Relaxed structures from a DFT study of interstitial Zn at the Ga core of the 30° Shockley partial in GaP (F-43m)

They can include metastable forms and reference structures, such as a clean host or a free molecule. Learned potentials proposed many of the starting structures, and made any amorphous part.

The defect in the perfect supercell (Ga288P288Zn), relaxed in r2SCAN:
577
Lattice="20.0321 -18.8864 0 20.0321 18.8864 0 0 0 15.4207" pbc="T T T"
P 20.035 -16.519 0
Ga 22.26 -15.736 0
P 15.58 -13.376 0
P 22.257 -13.376 0
Ga 17.806 -12.59 0
Ga 24.483 -12.591 0
P 11.129 -10.229 0
P 17.804 -10.23 0
P 24.479 -10.229 0
Ga 13.354 -9.443 0
Ga 20.029 -9.443 0
Ga 26.703 -9.443 0.001
P 13.354 -7.083 0
P 20.027 -7.082 0
P 26.672 -7.08 0
Ga 8.904 -6.296 0
Ga 15.579 -6.297 0
Ga 22.251 -6.294 0
Ga 28.865 -6.244 0.001
P 8.904 -3.936 0
P 15.581 -3.937 0
P 22.255 -3.933 0
P 28.922 -3.898 0.001
P 35.633 -3.911 0
Ga 4.452 -3.151 0
Ga 11.13 -3.15 0
Ga 17.805 -3.149 0
Ga 24.48 -3.144 0
Ga 31.16 -3.14 0.001
P 4.449 -0.792 0
P 11.13 -0.79 0
P 17.806 -0.789 0
P 24.481 -0.784 0
P 31.16 -0.781 0
P 37.848 -0.773 0
Ga 0.008 0.009 0
Ga 6.673 -0.009 0
Ga 13.356 -0.007 0
Ga 20.031 0 0
Ga 26.706 0.007 0
Ga 33.388 0.004 0
P 6.669 2.348 0
P 13.357 2.353 0
P 20.032 2.361 0
P 26.707 2.366 0
P 33.387 2.364 0
Ga 8.895 3.129 0
Ga 15.581 3.141 0
Ga 22.257 3.149 0
Ga 28.934 3.151 0
Ga 35.613 3.15 0
P 8.889 5.482 0
P 15.583 5.503 0
P 22.258 5.51 0
P 28.935 5.511 0
Ga 11.13 6.208 -0.002
Ga 17.808 6.294 0
Ga 24.483 6.299 0
Ga 31.16 6.297 0
P 11.13 8.602 0.001
P 17.813 8.656 0
P 24.485 8.659 0
Ga 13.425 9.394 0.001
Ga 20.039 9.445 0
Ga 26.711 9.445 0
P 13.41 11.823 -0.001
P 20.04 11.805 0
P 26.712 11.805 0
Ga 15.666 12.62 -0.001
Ga 22.264 12.591 0
P 22.259 14.951 0
Ga 17.822 15.755 0
Ga 18.921 -15.735 1.928
P 18.919 -13.376 1.928
P 25.59 -13.385 1.928
Ga 14.467 -12.59 1.928
Ga 21.144 -12.59 1.928
P 14.466 -10.23 1.927
P 21.142 -10.229 1.928
P 27.793 -10.246 1.937
Ga 10.016 -9.443 1.927
Ga 16.692 -9.444 1.927
Ga 23.366 -9.442 1.929
P 10.017 -7.082 1.927
P 16.691 -7.084 1.927
P 23.358 -7.081 1.931
Ga 12.241 -6.296 1.927
Ga 18.915 -6.296 1.928
Ga 25.578 -6.29 1.939
P 5.566 -3.935 1.928
P 12.242 -3.936 1.927
P 18.918 -3.935 1.927
P 25.591 -3.93 1.93
P 32.28 -3.9 1.937
Ga 14.468 -3.151 1.927
Ga 7.792 -3.15 1.928
Ga 21.142 -3.147 1.928
Ga 27.812 -3.13 1.939
Ga 34.515 -3.133 1.928
P 1.115 -0.785 1.928
P 7.79 -0.79 1.928
P 14.469 -0.792 1.928
P 21.144 -0.786 1.928
P 27.817 -0.774 1.931
P 34.505 -0.776 1.928
Ga 3.34 -0.001 1.928
Ga 10.016 -0.006 1.929
Ga 16.693 -0.003 1.927
Ga 23.369 0.002 1.928
Ga 30.046 0.006 1.929
Ga 36.731 0.008 1.928
P 3.336 2.359 1.928
P 10.017 2.354 1.928
P 16.695 2.357 1.928
P 23.37 2.363 1.927
P 30.047 2.365 1.928
P 36.727 2.366 1.928
Ga 5.561 3.141 1.928
Ga 12.247 3.127 1.935
Ga 18.919 3.147 1.927
Ga 25.595 3.153 1.927
Ga 32.273 3.151 1.928
P 12.251 5.481 1.939
P 18.921 5.508 1.927
P 25.596 5.512 1.927
P 32.273 5.511 1.928
Ga 7.783 6.278 1.928
Ga 14.473 6.276 1.934
Ga 21.146 6.297 1.927
Ga 27.822 6.298 1.927
P 14.494 8.639 1.949
P 21.149 8.657 1.928
P 27.823 8.658 1.927
Ga 16.715 9.446 1.934
Ga 23.374 9.446 1.927
P 16.723 11.806 1.94
P 23.375 11.806 1.928
Ga 18.941 12.593 1.936
Ga 25.6 12.591 1.928
P 18.925 14.955 1.929
Ga 21.15 15.741 1.929
P 30.024 -7.063 1.966
Ga 32.31 -6.246 1.983
Ga 9.981 9.397 1.985
P 20.032 -16.525 3.856
Ga 22.257 -15.739 3.856
P 15.58 -13.376 3.856
P 22.255 -13.378 3.856
Ga 17.805 -12.591 3.855
Ga 24.48 -12.592 3.857
P 11.129 -10.229 3.855
P 17.803 -10.231 3.855
P 24.472 -10.23 3.859
Ga 13.354 -9.443 3.855
Ga 20.028 -9.443 3.855
Ga 26.692 -9.44 3.867
P 13.353 -7.083 3.854
P 20.024 -7.083 3.856
P 26.681 -7.079 3.87
Ga 8.905 -6.296 3.855
Ga 15.578 -6.297 3.854
Ga 22.247 -6.294 3.859
Ga 28.89 -6.263 3.913
P 8.904 -3.936 3.856
P 15.58 -3.938 3.855
P 22.254 -3.933 3.856
P 28.923 -3.908 3.87
P 35.617 -3.932 3.857
Ga 11.13 -3.151 3.856
Ga 4.455 -3.147 3.856
Ga 17.805 -3.149 3.855
Ga 24.478 -3.144 3.858
Ga 31.153 -3.132 3.867
P 4.453 -0.787 3.856
P 11.13 -0.791 3.856
P 17.806 -0.789 3.855
P 24.481 -0.783 3.856
P 31.158 -0.775 3.859
P 37.84 -0.785 3.856
Ga 0.002 0.001 3.856
Ga 6.679 -0.002 3.856
Ga 13.358 -0.012 3.859
Ga 20.031 0.001 3.855
Ga 26.704 0.011 3.859
Ga 33.387 0.005 3.856
P 13.361 2.346 3.862
P 6.678 2.359 3.856
P 20.032 2.361 3.855
P 26.707 2.369 3.856
P 33.386 2.365 3.856
Ga 8.904 3.142 3.855
Ga 15.584 3.139 3.858
Ga 22.257 3.15 3.855
Ga 28.934 3.152 3.855
Ga 35.613 3.15 3.856
P 8.903 5.504 3.856
P 15.586 5.499 3.861
P 22.259 5.51 3.855
P 28.935 5.512 3.855
Ga 11.134 6.276 3.86
Ga 17.81 6.294 3.857
Ga 24.483 6.3 3.854
Ga 31.16 6.297 3.855
P 11.137 8.638 3.881
P 17.818 8.655 3.861
P 24.485 8.659 3.855
Ga 13.359 9.441 3.858
Ga 20.042 9.445 3.859
Ga 26.711 9.445 3.855
P 13.374 11.804 3.881
P 20.049 11.805 3.862
P 26.713 11.805 3.855
Ga 15.601 12.594 3.86
Ga 22.27 12.593 3.86
P 22.262 14.953 3.856
Ga 17.812 15.741 3.856
Ga 18.918 -15.739 5.783
P 18.917 -13.378 5.783
P 25.596 -13.378 5.783
Ga 14.466 -12.59 5.783
Ga 21.142 -12.591 5.784
P 14.465 -10.23 5.782
P 21.137 -10.231 5.784
P 27.819 -10.23 5.785
Ga 10.017 -9.442 5.782
Ga 16.69 -9.444 5.782
Ga 23.36 -9.442 5.786
Ga 30.043 -9.44 5.793
P 10.018 -7.082 5.782
P 16.688 -7.085 5.782
P 23.352 -7.081 5.789
P 30.045 -7.08 5.796
Ga 12.242 -6.297 5.782
Ga 18.91 -6.296 5.782
Ga 25.575 -6.292 5.792
Ga 32.27 -6.291 5.793
P 5.568 -3.934 5.783
P 12.243 -3.937 5.783
P 18.916 -3.936 5.782
P 25.59 -3.93 5.786
P 32.273 -3.931 5.785
Ga 14.47 -3.154 5.784
Ga 7.793 -3.148 5.783
Ga 21.141 -3.146 5.783
Ga 27.812 -3.128 5.792
Ga 34.5 -3.145 5.783
P 1.115 -0.786 5.783
P 7.792 -0.788 5.783
P 14.471 -0.796 5.785
P 21.143 -0.785 5.782
P 27.815 -0.77 5.789
P 34.5 -0.785 5.783
Ga 3.34 0.001 5.783
Ga 10.018 -0.003 5.783
Ga 16.695 -0.005 5.784
Ga 23.367 0.004 5.783
Ga 30.043 0.009 5.786
Ga 36.726 0.001 5.783
P 3.339 2.361 5.783
P 10.018 2.358 5.783
P 16.697 2.356 5.785
P 23.37 2.364 5.782
P 30.046 2.368 5.784
P 36.725 2.362 5.783
Ga 5.565 3.147 5.783
Ga 12.245 3.138 5.785
Ga 18.921 3.146 5.783
Ga 25.593 3.157 5.782
Ga 32.273 3.151 5.783
P 12.246 5.498 5.787
P 18.922 5.507 5.784
P 25.596 5.515 5.782
P 32.273 5.511 5.783
Ga 7.789 6.295 5.783
Ga 14.47 6.292 5.784
Ga 21.148 6.296 5.783
Ga 27.822 6.299 5.782
P 14.472 8.655 5.785
P 21.152 8.656 5.785
P 27.824 8.659 5.782
Ga 16.699 9.444 5.784
Ga 23.376 9.445 5.784
P 16.705 11.804 5.787
P 23.381 11.805 5.785
Ga 18.93 12.593 5.786
Ga 25.604 12.592 5.784
P 18.923 14.953 5.784
Ga 21.149 15.74 5.783
P 20.032 -16.525 7.71
Ga 22.258 -15.738 7.71
P 15.578 -13.378 7.71
P 22.256 -13.378 7.71
Ga 17.804 -12.592 7.71
Ga 24.482 -12.59 7.71
P 11.129 -10.229 7.71
P 17.8 -10.232 7.71
P 24.479 -10.229 7.71
Ga 13.354 -9.443 7.71
Ga 20.024 -9.443 7.71
Ga 26.703 -9.44 7.71
P 13.353 -7.084 7.71
P 20.017 -7.083 7.71
P 26.702 -7.079 7.711
Ga 8.908 -6.295 7.71
Ga 15.578 -6.3 7.71
Ga 22.237 -6.293 7.711
Ga 28.928 -6.29 7.71
P 8.906 -3.935 7.71
P 15.582 -3.941 7.71
P 22.251 -3.932 7.71
P 28.93 -3.928 7.711
P 35.614 -3.933 7.71
Ga 17.806 -3.151 7.71
Ga 4.455 -3.147 7.71
Ga 11.131 -3.15 7.71
Ga 24.475 -3.142 7.711
Ga 31.156 -3.142 7.711
P 4.453 -0.786 7.71
P 11.131 -0.79 7.71
P 17.808 -0.791 7.71
P 24.479 -0.781 7.71
P 31.158 -0.782 7.711
P 37.839 -0.786 7.71
Ga 0.001 0.001 7.71
Ga 6.679 -0.001 7.71
Ga 13.358 -0.008 7.71
Ga 20.032 0 7.71
Ga 26.7 0.019 7.711
Ga 33.385 0.002 7.71
P 6.678 2.36 7.71
P 13.359 2.352 7.71
P 20.034 2.36 7.71
P 26.704 2.376 7.711
P 33.385 2.363 7.71
Ga 8.904 3.146 7.71
Ga 15.583 3.144 7.71
Ga 22.258 3.149 7.71
Ga 35.611 3.148 7.71
Ga 28.932 3.156 7.71
P 8.903 5.507 7.71
P 15.584 5.506 7.711
P 22.26 5.509 7.71
P 28.934 5.514 7.71
Ga 11.13 6.291 7.71
Ga 17.809 6.294 7.71
Ga 24.485 6.299 7.71
Ga 31.16 6.298 7.71
P 11.13 8.654 7.71
P 17.811 8.655 7.711
P 24.488 8.659 7.71
Ga 13.356 9.444 7.711
Ga 20.037 9.444 7.71
Ga 26.713 9.445 7.71
P 13.358 11.804 7.71
P 20.042 11.804 7.711
P 26.716 11.805 7.71
Ga 15.585 12.593 7.71
Ga 22.267 12.593 7.71
P 22.262 14.953 7.71
Ga 17.809 15.74 7.71
Ga 18.918 -15.739 9.638
P 18.917 -13.378 9.638
P 25.596 -13.378 9.638
Ga 14.467 -12.59 9.638
Ga 21.142 -12.591 9.637
P 14.465 -10.23 9.638
P 21.137 -10.231 9.636
P 27.819 -10.23 9.636
Ga 10.017 -9.442 9.638
Ga 16.69 -9.444 9.639
Ga 23.36 -9.442 9.634
Ga 30.043 -9.44 9.627
P 10.018 -7.083 9.639
P 16.688 -7.085 9.639
P 23.353 -7.081 9.632
P 30.045 -7.08 9.624
Ga 12.242 -6.297 9.638
Ga 18.911 -6.296 9.639
Ga 25.575 -6.292 9.629
Ga 32.27 -6.29 9.627
P 5.568 -3.934 9.637
P 12.243 -3.937 9.638
P 18.916 -3.936 9.639
P 25.59 -3.93 9.636
P 32.273 -3.93 9.637
Ga 14.469 -3.154 9.637
Ga 7.793 -3.148 9.638
Ga 21.141 -3.146 9.638
Ga 27.812 -3.128 9.63
Ga 34.501 -3.146 9.638
P 1.115 -0.786 9.638
P 7.792 -0.788 9.638
P 14.471 -0.796 9.636
P 21.143 -0.785 9.639
P 27.815 -0.769 9.632
P 34.499 -0.785 9.638
Ga 3.34 0.001 9.638
Ga 10.018 -0.003 9.637
Ga 16.695 -0.005 9.637
Ga 23.367 0.004 9.638
Ga 30.043 0.01 9.635
Ga 36.726 0.001 9.638
P 3.339 2.361 9.638
P 10.018 2.358 9.637
P 16.697 2.356 9.636
P 23.37 2.364 9.639
P 30.046 2.369 9.636
P 36.725 2.362 9.638
Ga 5.565 3.147 9.638
Ga 12.246 3.137 9.635
Ga 18.921 3.146 9.637
Ga 25.593 3.156 9.639
Ga 32.273 3.151 9.637
P 12.247 5.498 9.633
P 18.923 5.507 9.637
P 25.596 5.515 9.639
P 32.273 5.511 9.638
Ga 7.789 6.295 9.637
Ga 14.47 6.292 9.638
Ga 21.148 6.296 9.637
Ga 27.822 6.299 9.639
P 14.471 8.655 9.637
P 21.152 8.656 9.636
P 27.824 8.659 9.639
Ga 16.699 9.444 9.638
Ga 23.376 9.446 9.637
P 16.705 11.804 9.633
P 23.381 11.806 9.636
Ga 18.93 12.593 9.636
Ga 25.604 12.592 9.637
P 18.923 14.953 9.637
Ga 21.149 15.74 9.638
Ga 28.89 -6.264 11.506
P 11.137 8.638 11.54
P 13.375 11.804 11.54
P 20.032 -16.525 11.565
Ga 22.257 -15.739 11.565
P 15.58 -13.376 11.565
P 22.255 -13.378 11.565
Ga 17.805 -12.591 11.566
Ga 24.48 -12.592 11.564
P 11.129 -10.229 11.566
P 17.804 -10.231 11.566
P 24.472 -10.23 11.561
Ga 13.354 -9.443 11.566
Ga 20.028 -9.443 11.565
Ga 26.692 -9.44 11.554
P 13.353 -7.083 11.566
P 20.024 -7.083 11.565
P 26.681 -7.079 11.552
Ga 8.905 -6.296 11.566
Ga 15.578 -6.298 11.567
Ga 22.247 -6.294 11.563
P 8.904 -3.936 11.565
P 15.58 -3.938 11.566
P 22.254 -3.933 11.565
P 28.924 -3.909 11.552
P 35.617 -3.931 11.565
Ga 11.13 -3.151 11.565
Ga 4.455 -3.147 11.565
Ga 17.805 -3.149 11.566
Ga 24.478 -3.144 11.563
Ga 31.152 -3.132 11.554
P 4.453 -0.787 11.565
P 11.13 -0.791 11.565
P 17.806 -0.788 11.566
P 24.481 -0.783 11.565
P 31.158 -0.775 11.562
P 37.84 -0.785 11.565
Ga 0.002 0.001 11.565
Ga 6.679 -0.002 11.565
Ga 13.358 -0.012 11.562
Ga 20.031 0.001 11.566
Ga 26.704 0.01 11.563
Ga 33.387 0.005 11.564
P 13.361 2.346 11.559
P 6.678 2.359 11.565
P 20.032 2.361 11.566
P 26.707 2.369 11.565
P 33.386 2.365 11.565
Ga 8.904 3.142 11.565
Ga 15.584 3.139 11.562
Ga 22.257 3.15 11.566
Ga 28.933 3.152 11.566
Ga 35.613 3.15 11.565
P 8.903 5.504 11.564
P 15.586 5.499 11.56
P 22.259 5.51 11.566
P 28.935 5.512 11.566
Ga 11.133 6.275 11.56
Ga 17.811 6.293 11.564
Ga 24.483 6.3 11.566
Ga 31.16 6.297 11.566
P 17.818 8.655 11.56
P 24.485 8.659 11.566
Ga 13.358 9.442 11.564
Ga 20.042 9.444 11.562
Ga 26.711 9.445 11.566
P 20.049 11.805 11.559
P 26.712 11.805 11.566
Ga 15.602 12.595 11.56
Ga 22.27 12.593 11.561
P 22.263 14.953 11.565
Ga 17.812 15.742 11.565
Ga 32.308 -6.244 13.435
Ga 9.98 9.393 13.436
Ga 18.921 -15.736 13.493
P 18.919 -13.376 13.493
P 25.59 -13.385 13.493
Ga 14.467 -12.59 13.493
Ga 21.144 -12.59 13.493
P 14.466 -10.23 13.493
P 21.142 -10.23 13.493
P 27.791 -10.246 13.484
Ga 10.016 -9.443 13.493
Ga 16.692 -9.444 13.493
Ga 23.366 -9.442 13.492
P 10.017 -7.082 13.493
P 16.691 -7.084 13.494
P 23.358 -7.081 13.49
P 30.023 -7.064 13.455
Ga 12.241 -6.296 13.493
Ga 18.915 -6.296 13.493
Ga 25.578 -6.29 13.483
P 5.566 -3.935 13.493
P 12.242 -3.936 13.493
P 18.918 -3.935 13.493
P 25.591 -3.93 13.492
P 32.28 -3.899 13.485
Ga 14.468 -3.151 13.493
Ga 7.792 -3.15 13.493
Ga 21.142 -3.147 13.493
Ga 27.812 -3.131 13.483
Ga 34.515 -3.133 13.493
P 1.115 -0.785 13.493
P 7.79 -0.79 13.493
P 14.469 -0.792 13.493
P 21.144 -0.786 13.493
P 27.818 -0.774 13.49
P 34.505 -0.776 13.493
Ga 3.34 -0.002 13.492
Ga 10.016 -0.006 13.492
Ga 16.693 -0.003 13.493
Ga 23.369 0.002 13.493
Ga 30.046 0.005 13.492
Ga 36.732 0.008 13.493
P 3.336 2.358 13.493
P 10.016 2.354 13.492
P 16.695 2.358 13.493
P 23.37 2.363 13.493
P 30.047 2.365 13.493
P 36.727 2.366 13.493
Ga 5.561 3.141 13.493
Ga 12.248 3.127 13.486
Ga 18.919 3.147 13.493
Ga 25.595 3.153 13.493
Ga 32.273 3.15 13.493
P 12.251 5.48 13.48
P 18.921 5.508 13.493
P 25.596 5.512 13.493
P 32.273 5.51 13.493
Ga 7.783 6.277 13.493
Ga 14.473 6.276 13.487
Ga 21.146 6.297 13.493
Ga 27.822 6.298 13.493
P 14.493 8.639 13.473
P 21.149 8.657 13.493
P 27.823 8.658 13.493
Ga 16.715 9.445 13.487
Ga 23.373 9.446 13.493
P 16.724 11.806 13.48
P 23.375 11.806 13.493
Ga 18.942 12.594 13.486
Ga 25.6 12.591 13.493
P 18.926 14.955 13.492
Ga 21.15 15.741 13.492
Zn 31.167 -7.871 15.419
